According to DD-RSH-CAM, Ir on Hf's site in HfO2 (P42/nmc) (remark: spin-orbit coupling matters here, and is left out; less sure for a partly filled d or f shell) has a (+1/0) CTL above the VBM of 2.63 eV, a donor ionization energy (+1/0) of 4.72 eV, an acceptor ionization energy (0/-1) of 3.65 eV, a (0/-1) CTL below the CBM of 3.69 eV, a (-1/-3) CTL above the VBM of 4.39 eV and a (-1/-3) CTL below the CBM of 2.96 eV. At the HSE06 on r²SCAN geometries level, an O atom (bonded to 2 In and 2 Zn; 2.72 Å from the defect) at an O vacancy with one H 4.0 Å away (charge +1; as H on metal; the missing O was bonded to 1 In and 2 Zn; the metals nearest to the vacant site are Zn at 1.8 Å, In at 2.2 Å, Zn at 2.3 Å, In at 2.8 Å and Ga at 3.1 Å) in a-InGaZnO4 obtained at a quenching rate of 270 K ps⁻¹ (remark: such values missed their lab check; a learned potential made the glass; includes a lasting rearrangement of the glass; the sign means little, as η is near 1) shows a C_Q(¹⁷O) of -2.34 MHz. At the RPBE on r²SCAN geometries level, In diffusion by exchange with a vacancy in ScAl (Pm-3m) (on the Al sublattice, in a pair with one Al vacancy) (remark: not checked against measurements; an upper bound; activation energies built on it missed their lab check) shows an E_m (3D) of 2.38 eV and a peak energy of the highest impurity–vacancy exchange step, measured from the most strongly bound impurity–vacancy pair of 2.22 eV. According to RPBE//r²SCAN+rVV10, the etch step (*O)2(*SiCl)SiCl → the surface without it + SiCl2(g) (SiCl2 leaving, with its neighbour's Cl; O inserted in two of its back bonds) on chlorine-passivated Si(100)-2×1 surface with one chlorine atom on each dimer atom (1.18 nm² supercell) (remark: r2SCAN+rVV10 missed its lab check on barriers; a spin crossing wasn't calculated; for the first to leave a perfect terrace; its electronic state is in doubt; other bonds change too; the saddle covers only part of the step) has an activation energy of 2.79 eV. At the r²SCAN with semicore states level, a Zn atom (bonded to 4 O at 1.96 to 2.02 Å) in amorphous In-Ga-Zn oxide (In:Ga:Zn = 2:3:1) (defect-free, quenched sample 3) (remark: such values missed their lab check; a learned potential made the glass) shows a C_Q(⁶⁷Zn) of 20.7 MHz. At the HSE06 (relaxed in HSE06) + transition-state theory with r²SCAN prefactors level, an interstitial N2 molecule in amorphous In-Ga-Zn oxide (In:Ga:Zn = 1:2:1) (mean over sites beside voids) (remark: a learned potential made the glass; not checked against measurements; a lower hop is often missed; one hop doesn't show how mobile it is) shows a log10 rate of the lowest-barrier N2 diffusion hop, in s⁻¹, charge state 0, T = 100 °C of -16.4, a log10 rate of the lowest-barrier N2 diffusion hop, in s⁻¹, charge state 0, T = 250 °C of -8.2 and a log10 rate of the lowest-barrier N2 diffusion hop, in s⁻¹, charge state 0, T = 400 °C of -3.6. At the r2SCAN level, a Sn vacancy (V_Sn) in tetragonal rutile SnO2 (total magnetic moment 0 μB for q = 0 and 1 μB for q = -1, metastable configuration at q = 0) (remark: the same atoms are lower as another defect; a lower electronic state was found; one vibration describes it poorly; from an extrapolated curve; such barriers missed their lab check, and real ones can be far lower) shows an E_b,n (classical, CC diagram, q = 0 before capture) of 0.44 eV. At the r²SCAN+rVV10 level, the ligand transfer O* + MoF6 → O-MoF5* + F*, which hands F to a top Ti atom (originally bonded to 5 O) on bare (110) surface of rutile TiO2 (surface unit cell of 1.15 nm²) (remark: not checked against measurements; its electronic state is in doubt; sensitive to the slab's thickness) shows an adsorption energy before reaction (negative if bound) of -0.83 eV. According to r2SCAN, an O atom (bonded to 1 In and 2 Ga; 3.35 Å from the defect) at an O vacancy (charge 0; the missing O was bonded to 2 In and 2 Zn; nearest metals Zn at 1.4 Å, In at 1.8 Å, Zn at 2.3 Å, In at 3.1 Å and Zn at 3.2 Å) in amorphous In-Ga-Zn oxide (In:Ga:Zn = 1:3:2) (remark: not checked against measurements; a learned potential made the glass; with the core hole its sign may differ) has an initial-state O 1s core-level binding energy shift relative to the O average in the defect-free film of -0.28 eV and an initial-state contribution to the O 1s binding energy shift, referenced to the same atom with no defect present of -0.39 eV. According to PW6B95-D3(BJ)//ωB97X-D3(BJ), the gas-phase oxidative addition RhCl(CO)2 + SiHCl3 → RhH(SiCl3)Cl(CO)2 (remark: the same calculation in ωB97M-V missed its lab check on transition metals' reaction enthalpies) has a Δ_rH(298 K) of -84.0 kJ mol⁻¹. At the rev-vdW-DF2 level, SiCl2CH3(ads) → SiClCH3(ads) + Cl(ads) on C54-TiSi2(131) (Si/Ti termination, a < b < c) (remark: this method missed its lab check) shows a transition-state energy relative to the adsorbed reactant of 0.05 eV. At the PW6B95-D3(BJ)//ωB97X-D3(BJ) level, the reaction GeH4(g) + SiHCl3(g) → GeH3SiCl3(g) + H2(g) (remark: not checked against measurements) shows a singlet TS enthalpy relative to isolated reactants (T = 298 K) of 264.0 kJ mol⁻¹. According to r²SCAN ΔSCF on HSE06 geometries, an O atom (bonded to 2 Si at 1.65 to 1.66 Å with an angle of 160°; 2.7 Å from the defect's centre; 2.4 Å into the amorphous SiO2 from the Si0.75Ge0.25/SiO2 interface at the channel's upper face) at a Si dangling bond (backed by one Ge, one O and one Si) with added OH (charge 0; 0.2 Å into the amorphous SiO2 from the Si0.75Ge0.25/SiO2 interface at the channel's upper face) in a stack of HfO2/SiO2 on strained Si0.75Ge0.25(001) lattice-matched in plane to Si (remark: atoms' shifts narrowly missed their lab check; one small model of the interface; the alloy is an ordered stand-in) has an O 1s binding energy shift with respect to the same atom without the defect of 0.21 eV. According to r²SCAN on r²SCAN+rVV10 geometries, a surface Ga atom (bonded to 3 N, and to O of the adsorbate; level with the adsorbate-free surface's top heavy atom; one of 2 alike) beside reacted HCOOH (split into CHO2 (on Ga) and H (on N)) on clean (10-10)-oriented GaN surface (surface coverage 1.01 nm⁻²) (remark: other products may be lower) has a ground-state q_Bader(Ga) of 1.67 e, a Bader charge of Ga with the core hole (hole charge included) of 2.00 e and a peak-to-peak variation of the initial-state gallium 2p3/2 shift among like atoms of 0.08 eV. At the HSE06 level, the O–Ca complex (O_N–Ca_Al) in wurtzite AlN (P63mc) (charge +1, spin 1/2, about C1 symmetry, nucleus: Al with 4 N at 1.86 to 1.94 Å, 1.94 Å from the atom with the most spin) (remark: the isotropic part lacks core polarization) shows an aluminum-27 A-tensor principal value closest to zero of -19.7 MHz, a principal ²⁷Al hyperfine coupling of second-largest magnitude of -22.4 MHz and a largest-magnitude principal component of A(²⁷Al) of -23.3 MHz. According to r²SCAN+rVV10//rev-vdW-DF2, the reaction RuCp2* → Ru(cyclo[CCHCHCHCH])(Cp)* + H* on Ru(10-15) precovered with 8.9 NH per nm² (1.69 nm² surface supercell) (remark: the same calculation in rev-vdW-DF2 missed its lab check on clean surfaces' barriers; the clean surface was searched harder than the layer; it binds differently on the clean surface) has a transition-state destabilization relative to the clean surface, both energies referenced to the gas (positive = less stable) of 3.31 eV. According to r²SCAN + T-matrix and Boltzmann transport, Cr at the Si position (Cr_Si) in beta-SiC (net charge +1, 1 unpaired e⁻, 1E20 defects/cc, free-carrier scattering omitted) (remark: this method missed its lab check on dopants that give free carriers; the defect's scattering is probably a little low; leaves out scattering by the defect's spin or reorientation; may not be converged in the phonon mesh) has a phonon thermal conductivity at 300 K with mean free paths limited to 20 nm by boundary scattering of 30.1 W m⁻¹ K⁻¹, a phonon thermal conductivity at 300 K with mean free paths limited to 100 nm by boundary scattering of 67.3 W m⁻¹ K⁻¹ and a phonon thermal conductivity at 300 K with mean free paths limited to 1000 nm by boundary scattering of 129 W m⁻¹ K⁻¹. At the HSE06 on r²SCAN geometries level, InGaZnO4 (R3m) with As on 11.1% of the Ga sites (1.4×10²¹ cm⁻³) (crystal with Ga and Zn in separate layers, periodic array of neutral dopants, at the undoped r2SCAN lattice, site symmetry m, no spin-orbit coupling) (remark: not checked against measurements; another form is close in energy, and other methods may prefer it) shows a conduction-band velocity normalised to the undoped value, after correction for supercell folding, at the energy to which one electron per dopant would fill the band of 0.91, a spectral weight of the unfolded conduction band at the level corresponding to one electron per dopant of 83 %, an As-projected weight of the conduction band at the E_F expected for one electron per dopant of 2.8 % and a projected weight of the undoped conduction band on the atom to be replaced, at the level one electron per dopant would reach of 1.8 %. According to HSE06 ΔSCF on r²SCAN geometries, an O atom (neighbours Zn at 1.90 Å (which has 4 O), In at 2.07 Å (4 O), In at 2.10 Å (6 O); 3.11 Å from the defect) at an O vacancy holding two H (charge 0; as two H on metals; the missing O was bonded to 3 In and 1 Zn; nearest metals In at 2.0 Å, In at 2.1 Å, In at 2.4 Å, Zn at 2.7 Å and In at 3.3 Å) in non-crystalline In-Zn oxide of metal composition In:Zn = 2:1 (remark: not checked against measurements; a learned potential made the glass) has an E_B(O 1s) − ⟨E_B(O 1s, defect-free film)⟩ of -0.35 eV. At the HSE06 level, the P–P complex (P_Si–P_Ge) in zinc-blende Si0.5Ge0.5 (F-43m) (an ordered alloy, charge +1, spin 1/2, about C3v symmetry, nucleus: P with 3 Si at 2.30 Å, part of the defect, 2.68 Å from the atom with the most spin) shows a Voronoi spin population of the atom of 0.292 electrons, a l = 0 projected spin population in the atom's PAW sphere of 0.042 electrons, a site-projected net spin of p character (PAW sphere) of 0.146 electrons and an atomic d spin population ρ_d (PAW sphere) of 0.003 electrons. According to r2SCAN, an In atom (bonded to 4 O; to 5 O without the defect; 3.03 Å from the defect) at interstitial H (charge -1; as a hydroxyl; nearest metals In at 2.8 Å, In at 2.8 Å, In at 3.0 Å, In at 3.0 Å and In at 3.2 Å) in amorphous In-Ga oxide (In:Ga = 2:1) (remark: such values missed their lab check, which had only other elements; a learned potential made the glass; metals trap two of the electrons, and in HSE06 such forms are almost never as stable as charge +1; includes a lasting rearrangement of the glass) has a QCC C_Q for In-115 of 247 MHz and an EFG asymmetry parameter η of 0.67. According to r²SCAN+rVV10//rev-vdW-DF2, the reaction ScBr3* + SiH3* → ScBr2* + SiH3Br* on Sc/Si-terminated ScSi(010) (axes c < a < b) (remark: this method puts whole depositions too far uphill) has an energy change of the surface reaction, each species adsorbed on its own of 1.75 eV. At the PBEsol at r²SCAN's lattice level, the Si–C complex (Si_Al–C_As) in zinc-blende AlAs (F-43m) (charge 0, C3v symmetry, local vibrational mode: the highest of 5 found about its light atoms, mainly a stretch of Si-C) (remark: further local modes may be missing) shows a harmonic wavenumber for a supercell of 64 lattice sites with single-k-point sampling of 641 cm^-1. At the DD-PBE0 on HSE06 geometries level, Be at the Zr position (Be_Zr) in monoclinic ZrO2 (charge -1, spin 1/2, about C1 symmetry, nucleus: O with 3 Zr at 2.12 to 2.27 Å and 1 O at 2.19 Å, with the most spin) (remark: this charge is never the stable one) shows an isotropic hyperfine interaction with the oxygen-17 nucleus of -33.9 MHz, an anisotropic ¹⁷O hyperfine coupling constant b (A∥ = a + 2b) of -100 MHz, an eQV_zz/h at the ¹⁷O nucleus of -10.4 MHz and a Voronoi spin population of the atom of 0.640 electrons.